First-principles data

1. monolayer SiGeSeTe in the SnS structure (Si, Se above, Ge, Te below), paraelectric reference structure, lattice constants of the ferroelectric phase: r²SCAN+rVV10 (remark: not checked against measurements; the gap closes away from the polar form, so it's sensitive to the k-mesh) energy relative to the polar phase 603.99 meV per 4-atom cell
2. hydroxylated wurtzite ZnO(0001) (5.6 bridging OH nm⁻²), reaction O-H* + SiH3(NiPr2) → O-SiH3* + HNiPr2 (first ligand exchange), 1.08 nm² supercell: RPBE//r²SCAN+rVV10 (remark: r2SCAN+rVV10 missed its lab check on barriers; a barrierless path may exist; a higher saddle may lie on the way; other bonds change too; the polar slab has an unscreened field) activation barrier relative to the adsorbed state 0.48 eV
3. gas-phase dissociative electron attachment e⁻ + La(OH)(OiPr)2 → La(OiPr)2 + OH⁻: B2GP-PLYP-D3(BJ)//ωB97X-D3(BJ) (remark: not checked against measurements) 0 K thermochemical threshold energy 3.32 eV
4. bare β-Si3N4(10-10), recoil ejection of N from the surface, N knocked outward at 0° to the surface normal, starting 0.02 Å below the highest atom, 3 N-Si bonds to the substrate, 1.32 nm² supercell at 0 K: r2SCAN meta-GGA (remark: not checked against measurements) rigid dissociation energy for loss of neutral N (no atoms relaxed) 9.84 eV
5. cubic SrTiO3 (space group Pm-3m), Co on Sr's site, in the growth that favours it most, with chemical potentials relative to the elements of 0 eV for Co and -4.79 eV for Sr: r²SCAN with HSE06 band edges (remark: not converged with the cell's size; not checked against measurements) charge-state +3 formation energy (EF at the VB maximum) -1.27 eV
6. Ge-I, substitutional vanadium atom, at the measured lattice, charge -1, spin 1, about Td symmetry, nucleus: Ge with 4 Ge at 2.44 to 2.45 Å, 4.02 Å from the atom with the most spin, mean of 12 alike: HSE06 hybrid DFT (remark: the isotropic part lacks core polarization) ⁷³Ge hyperfine principal value A1 (ordered by increasing magnitude) -2.48 MHz, ⁷³Ge principal hyperfine coupling constant of intermediate magnitude -2.52 MHz, ⁷³Ge principal hyperfine coupling constant (largest in magnitude) -2.69 MHz
7. bare hexagonal La2O3(0001), S atom (in SH; bonded to H, and to 3 La of the surface) of reacted H2S (split into SH (on La) and H (on O)), coverage 0.83 per nm²: r²SCAN ΔSCF on r²SCAN+rVV10 geometries (remark: not checked against measurements; other products may be lower; a little less sure, as it converged slowly) S 2p3/2 XPS peak shift in binding energy, referenced to S with 2 bonded H neighbours in H2S vapour -4.13 eV, final-state relaxation contribution to the S 2p3/2 chemical shift from sulfur bonded to 2 hydrogen atoms in the free H2S molecule -2.49 eV
8. MoC (space group P-6m2, hexagonal), interstitial F, most favorable position, F surrounded by 3 Mo and 6 C atoms: r2SCAN meta-GGA d_min(F-Mo) 1.90 angstrom, d_min(F-C) 2.30 angstrom, separation of the fluorine atom from the closest ideal F-neighboring molybdenum lattice site 1.68 angstrom
9. amorphous La2Si2O7, reaction La-O + H2S → La-SH + H-O of one molecule with one La-O bond, at one 2.41 Å bond picked for a low transition state, with the attacked La bonded to 7 O, and the leaving O to 1 Si and 2 La at angles of 97° and 121° to the bond: r²SCAN on r²SCAN+rVV10 geometries (remark: the same calculation in r2SCAN+rVV10 missed its lab check on reaction energies; a learned potential made the glass; other bonds change too; the search is unsure in glasses with a metal; the attacked bond doesn't fully break) energy of reaction from the separated gas molecule and glass, negative when energetically favored -0.33 eV
10. otherwise H-covered Ge(001)-2×1, reaction B2H6(g) → BH3* + BH3(g) (dissociative adsorption; one BH3 stays on the Ge atom) at the two atoms of one dimer (bare Ge and bare P), 2.56 nm² cell: RPBE//r²SCAN+rVV10 (remark: r2SCAN+rVV10 missed its lab check on barriers; a lower path may exist; no saddle was found; the path ends above the lowest product, and the step's own rise may be far lower) overall reaction barrier, maximum energy rise from any state to a subsequent state, including product desorption 1.38 eV
11. Co(acac)2 adsorbed on Si-terminated CoSi2(111) precovered with 2.7 N(CH3)2 per nm², 1.49 nm² cell, acac: acetylacetonate: r²SCAN+rVV10//rev-vdW-DF2 (remark: the same calculation in rev-vdW-DF2 missed its lab check on clean surfaces; may be bound too weakly, as this method favours another spin) E_ads (negative if bound) -1.35 eV, adsorption energy difference from the bare surface (positive if weaker) 0.81 eV
12. cluster of 4 Sn atoms on the bare GaAs(110) surface, without surface reaction: rev-vdW-DF2 (remark: the same calculation in r2SCAN+rVV10 missed its lab check; the flat form isn't level) flat-lying to heaped or upright conversion energy 0.01 eV
13. m-phase HfO2 (P21/c) containing silicon at 3.12% and tin at 3.12% of all cations, fully relaxed, single Hf30SiSnO64 SQS: HSE06 on r²SCAN+rVV10 geometries (remark: not checked against measurements) calculated VBM–CBM gap (counting any defect levels) 5.42 eV
14. low-cristobalite SiO2(101) (single-silanol coverage: 4.9 nm⁻²), band of the O-H stretch of hydrogen-bonded OH bonded to Mo (one mode per cell) at the reacting site after the step O-MoCl3(OH)* + H2O → O-MoCl2(OH)2* + HCl (earlier: MoCl5 binds at O-H and loses Cl as HCl, then H2O replaces the grafted group's Cl with OH, releasing HCl), 1.6 nm² surface cell: rev-vdW-DF2 (remark: not checked against measurements; the product may have lower forms) IR band intensity per simulation cell (electric field along the surface normal) 120 km/mol
15. a-GaZnO (Ga:Zn = 1:5), Zn atom (bonded to 3 O at 1.80 to 2.03 Å), quenched structure 3, no defects: LAK on r²SCAN geometries (remark: such values missed their lab check; a learned potential made the glass; the sign means little, as η is near 1) ⁶⁷Zn quadrupolar coupling constant C_Q 47.5 MHz
16. single Co adatom on Ru(0001) with Mg in a quarter of its top layer: GGA-PBEsol (remark: not checked against measurements; the added element's arrangement is assumed) surface migration energy by the hopping mechanism, easiest direction 1.425 eV, Ea (exchange mechanism, adatom with surface atom) 1.748 eV
17. HO2⁻ cleavage of the Si–N bond in Si(NHSiH3)2(OH)–NHSiH3 (Si3N4 cluster model) in aqueous solution, without O–O bond scission, 3 added explicit waters, c(etchant) = 1 mol/L, along the associative path: ωB97M-V/SMD//B3LYP-D4 (remark: this method missed its lab check) G_rel of the product complex (25 °C, reference: infinitely separated reactants) -15.0 kJ mol⁻¹
18. aqueous conversion of [Bi(NH2OH)(OH)(H2O)6]²⁺ (distorted dodecahedral, singlet, ligand bound by 1 amine N, protonated at O on N) to [Bi(NH2OH)(OH)(H2O)4]²⁺ (octahedral, singlet, ligand bound by 1 O on N, protonated at amine N), balanced by liquid water; ligand, in any protonation state: hydroxylamine: PBE0-D3(BJ)/SMD//B3LYP-D4 with no outer waters (remark: not checked against measurements) standard free energy change ΔG° at 25 °C -20.4 kJ mol⁻¹
19. O vacancy near the interface of orthorhombic Hf0.5Zr0.5O2(100) on amorphous SiO2, d = 1.8 Å from interface 2, in the o-Hf0.5Zr0.5O2 region: TASK (remark: one site in one model; shallow levels aren't counted) equilibrium defect charge state for EF at the orthorhombic Hf0.5Zr0.5O2 VBM 2 e, thermodynamically stable charge state at EF = E_CBM of orthorhombic Hf0.5Zr0.5O2 -2 e
20. wurtzite AlN with Li on 4.17% of the cation sites and P on 4.17% of the cation sites, stress-free, one quasi-random Al44Li2P2N48 cell, lowest unconstrained path found for polarization reversal in 48 formula units: HSE06 on r²SCAN+rVV10 geometries (remark: not checked against measurements) transition-state energy for polarization switching, relative to the initial polar state 84.4 meV per formula unit
21. H-covered Ge(001)-2×1, reaction GeH4(g) + H* → GeH3* + H2(g) (exchange with a surface group; the molecule's Ge atom gives one of its own H atoms to the leaving group, and takes the surface's) at a surface Sn atom next to Ge, 2.56 nm² cell: rev-vdW-DF2//r²SCAN+rVV10 (remark: not checked against measurements; the path's product lies well above the lowest) reverse activation barrier measured from the adsorbed final state 1.43 eV
22. vacancy-compensated Sc-doped HfO2 (monoclinic, P21/c) with 6.25% Sc on cation sites and 1.56% vacancies on O sites, -2% biaxial strain relative to the polar phase's (111) plane, lowest-energy orientation for this phase, one Hf30Sc2O63 SQS cell: GGA-PBEsol (remark: not checked against measurements; the monoclinic phase is strongly distorted) energy above the polar Pca2_1 film -1.9 meV per formula unit
23. bare monoclinic HfO2(-111), reaction ZrCp(NMe2)3 → Zr(C5H5)(NMe2)2* + NMe2* (dissociative adsorption), 1.31 nm² cell: ωB97M-V//r²SCAN+rVV10 (remark: r2SCAN+rVV10 missed its lab check on barriers) transition state energy with respect to the isolated reactants -2.26 eV, backward reaction barrier 1.41 eV
24. Ca and Hf co-doped wurtzite AlN (8.33% and 8.33% of cation sites, respectively), ε = -2% (biaxial), (0001) film, Al40Ca4Hf4N48 SQS supercell, collective wurtzite-to-wurtzite inversion via the layered-hexagonal geometry: HSE06 on r²SCAN+rVV10 geometries (remark: not checked against measurements) transition-state energy for polarization switching, relative to the initial polar state 509.2 meV per formula unit